Simulation summary

When the abstraction SiH(CH3)3(g) + O(g) → Si(CH3)3(g) + OH(g) is calculated with PBE0-D3(BJ)//ωB97X-D3(BJ) (remark: the same calculation in ωB97M-V missed its lab check on activation energies; a lower saddle may exist), the 298 K activation enthalpy for the triplet channel measured from the separated-reactant asymptote is -23.4 kJ mol⁻¹.

We ran PBE0-D3(BJ)//ωB97X-D3(BJ) on the gas-phase reaction IrF6 + HCOOH → Ir(HCOO)F5 + HF (remark: the same calculation in ωB97M-V missed its lab check on activation energies; strong spin-orbit coupling is left out) and found that its enthalpy change from separated reactants to the quartet-path TS at 298 K is 145.8 kJ mol⁻¹.

We ran ωB97M-V//ωB97X-D3(BJ) on the gas-phase reaction HfCpCl3 + Si(OCH3)(OSiH3)3 → Hf(CH3O)CpCl2 + SiCl(OSiH3)3 (second reactant: a molecular model of a methoxy group; surface modeled: silica) (remark: not checked against measurements; the saddle lies below the separated products; another of the model's groups binds in the highest saddle, which may lie too low) and found that its ΔH‡(298 K) relative to separated reactants on the singlet surface is 23.2 kJ mol⁻¹.

When the oxidative addition reaction Ir(Me-amd)(CO)2(g) + NH3(g) → IrH(Me-amd)(NH2)(CO)2(g) (Me-amd: N,N'-dimethylacetamidinate) is calculated with PW6B95-D3(BJ)//ωB97X-D3(BJ) (remark: the same calculation in ωB97M-V missed its lab check on activation energies), the ΔH‡(298 K) relative to separated reactants on the singlet surface is 155.4 kJ mol⁻¹.

We ran r2SCAN-D4//ωB97X-D3(BJ) on the formation of CoH(tmeda)Cl and SiH3SiH2Cl from Co(tmeda)Cl2 and Si2H6 by gas-phase ligand exchange (tmeda: tetramethylethylenediamine) (remark: not checked against measurements; the saddle lies below the separated products) and found that its enthalpy change from separated reactants to the quartet-path TS at 298 K is 89.9 kJ mol⁻¹.

When the gas-phase reaction Pt(MeCp)HMe2 → Pt(MeCp)Me + CH4 is calculated with ωB97M-V//PBE0-D3(BJ) (remark: not checked against measurements; the saddle lies below the separated products), the enthalpy of activation, ΔH‡, at T = 298 K for one step is 67.1 kJ mol⁻¹, the ΔG^‡ for one step at 298 K, 1 bar is 66 kJ mol⁻¹, the ΔG^‡ for one step at 500 K, 1 bar is 66 kJ mol⁻¹ and the ΔG^‡ for one step at 700 K, 1 bar is 67 kJ mol⁻¹.

When the gas-phase reaction Mo(NMe2)4 + H2O → Mo(NMe2)3(OH) + HNMe2 is calculated with PBE0-D3(BJ) (remark: not checked against measurements; the barrier from the reactants' complex may be much higher), the single-step enthalpy of the transition state relative to separated reactants at 298 K is 8.9 kJ mol⁻¹ and the entropic term ΔS‡ of the one-step barrier at 298 K and 1 bar, measured from separated reactants is -157 J/(mol K).

We ran PW6B95-D3(BJ)//ωB97X-D3(BJ) on the gas-phase oxidative addition Ir(C2H4)Cp + CH3CH2I → Ir(C2H4)(C2H5)CpI (remark: the same calculation in ωB97M-V missed its lab check on activation energies; backside and radical paths weren't searched) and found that its ΔH‡(298 K) relative to separated reactants on the singlet surface is 4.3 kJ mol⁻¹.

We ran ωB97M(2)//PBE0-D3(BJ) on the gas-phase reaction ZrEt4 + H2S → ZrEt3(SH) + C2H6 (remark: not checked against measurements; the barrier from the reactants' complex may be much higher) and found that its single-step enthalpy of the transition state relative to separated reactants at 298 K is 1.1 kJ mol⁻¹.

When the gas-phase oxidative addition of SiH2Cl2 to Ru(CH2CHCHCH2)(CO)2 to form Ru(CH2CHCHCH2)(SiH2Cl)Cl(CO)2 is calculated with r2SCAN-D4//ωB97X-D3(BJ) (remark: the same calculation in ωB97M-V missed its lab check on activation energies), the ΔH‡(298 K) relative to separated reactants on the singlet surface is -10.8 kJ mol⁻¹.

When the gas-phase reaction Al(CH3CH(CH3)O)(CH3)2 + Si(NH2)(OSiH3)3 → Al(NHSi(OSiH3)3)(CH3CH(CH3)O)(CH3) + CH4 (second reactant: a molecular model of an amino group on oxide; surface modeled: silicon oxynitride) is calculated with r2SCAN-D4//ωB97X-D3(BJ) (remark: not checked against measurements), the ΔH‡(298 K) relative to separated reactants on the singlet surface is -22.7 kJ mol⁻¹.

We ran ωB97M(2)//PBE0-D3(BJ) on the gas-phase reaction Si(NEt2)(OMe)3 → Si(NHEt)(OMe)3 + C2H4 (remark: not checked against measurements) and found that its enthalpy of activation, ΔH‡, at T = 298 K for one step is 287.0 kJ mol⁻¹.

When the gas-phase reaction Mg(NHMe)2 → MgH(NHMe) + HN=CH2 is calculated with CCSD(T)//PBE0-D3(BJ) (remark: not checked against measurements; the saddle lies below the separated products), the enthalpy of activation, ΔH‡, at T = 298 K for one step is 134.7 kJ mol⁻¹.

We ran r2SCAN-D4//PBE0-D3(BJ) on the gas-phase reaction La(OMe)3 → LaH(OMe)2 + HCHO (remark: not checked against measurements; the saddle lies below the separated products; a lower saddle may have been missed) and found that its enthalpy of activation, ΔH‡, at T = 298 K for one step is 208.1 kJ mol⁻¹.

When the gas-phase reaction MoO2Cl2 + HF → MoO2FCl + HCl is calculated with CCSD(T)//PBE0-D3(BJ) (remark: not checked against measurements; the barrier from the reactants' complex may be much higher), the single-step enthalpy of the transition state relative to separated reactants at 298 K is 43.8 kJ mol⁻¹.

When the gas-phase oxidative addition of CH4 to CuCl to form CuH(CH3)Cl is calculated with ωB97M-V//ωB97X-D3(BJ) (remark: this method missed its lab check on activation energies), the 298 K activation enthalpy for the triplet channel measured from the separated-reactant asymptote is 357.5 kJ mol⁻¹.

When the gas-phase protolysis WH2Cp2 + CH3OH → WH(CH3O)Cp2 + H2 is calculated with ωB97M-V//ωB97X-D3(BJ) (remark: this method missed its lab check on activation energies), the ΔH‡(298 K) relative to separated reactants on the singlet surface is 226.8 kJ mol⁻¹.

We ran r2SCAN+rVV10//PBE0-D3(BJ) on the gas-phase reaction AlH2(EtCp) → AlH + EtCpH (EtCpH: 1-ethylcyclopentadiene) (remark: the same calculation in ωB97M-V missed its lab check on main-group barriers; the saddle lies below the separated products; a bond opens before this saddle, over an unknown barrier) and found that its ΔH‡ at 298 K for one step is 194.5 kJ mol⁻¹.

We ran rev-vdW-DF2//PBE0-D3(BJ) on the gas-phase reaction SiH2I2 → SiI2 + H2 (remark: the same calculation in ωB97M-V missed its lab check on main-group barriers) and found that its ΔH‡ at 298 K for one step is 230.7 kJ mol⁻¹.

When the gas-phase reaction WO2Cl2 + CH3OH → WO2(CH3O)Cl + HCl is calculated with CCSD(T)//ωB97X-D3(BJ) (remark: the same calculation in ωB97M-V missed its lab check on activation energies; its basis overbinds saddles with such heavy atoms, so the barrier is probably too low), the ΔH‡(298 K) relative to separated reactants on the singlet surface is 15.6 kJ mol⁻¹.

We ran PBE0-D3(BJ)//ωB97X-D3(BJ) on the gas-phase abstraction Ru(EtCp)2 + OH → Ru(cyclo[C(CHCH3)CHCHCHCH])(EtCp) + H2O (remark: the same calculation in ωB97M-V missed its lab check on activation energies) and found that its ΔH‡(298 K) relative to separated reactants on the doublet surface is -31.0 kJ mol⁻¹.

When the silylation channel of the gas-phase SiH3Cl + SiH4 reaction leading to Si2H6 + HCl is calculated with r2SCAN-D4//ωB97X-D3(BJ) (remark: not checked against measurements), the ΔH‡(298 K) relative to separated reactants on the singlet surface is 216.3 kJ mol⁻¹.

We ran r2SCAN-D4//PBE0-D3(BJ) on the gas-phase reaction Sn(dmamp)2 + NH3 → Sn(NH2)(dmamp) + Hdmamp (dmamp: 1-dimethylamino-2-methyl-2-propoxo) (remark: not checked against measurements; the saddle lies below the separated products; the barrier from the reactants' complex may be much higher) and found that its single-step enthalpy of the transition state relative to separated reactants at 298 K is 48.7 kJ mol⁻¹.

We ran PBE0-D3(BJ) on the gas-phase reaction GaCl2(NiPr2) → GaHCl2 + iPrN=CMe2 (remark: not checked against measurements) and found that its enthalpy of activation, ΔH‡, at T = 298 K for one step is 141.2 kJ mol⁻¹ and its ΔS‡ (298 K, 1 bar), one step is -6 J/(mol K).